Simulation summary

Crystal; Symmetry; Theory; Magnetocrystalline anisotropy constant [MJ/m³]; MAE [meV per magnetic atom]
Fe₂(C₂O₄)(HPO₄)₂·4H₂O; P2₁/c, no. 14; r2SCAN + SOC; 0.051; 0.048
Ti5VZn2; I4/mmm; r2SCAN + SOC; -0.098; -0.079
MoMnAlC; P3̄m1, no. 164; r2SCAN + SOC; 0.096; 0.029
Y₂CoNi₃; R3̄m, no. 166; r2SCAN + SOC; 0.38; 0.22